Calculated properties

ωB97M-V//ωB97X-D3(BJ) gives the gas-phase dissociation Ir(Me-amd)(CO)2 → Ir(Me-amd)(CO) + CO (Me-amd: N,N'-dimethylacetamidinato) (remark: not checked against measurements) a ΔE_diss(0 K) of 2.70 eV. CCSD(T)//ωB97X-D3(BJ) gives the gas-phase dissociation BMe2I → BMe2 + I (remark: not checked against measurements) a ΔE_diss(0 K) of 3.66 eV.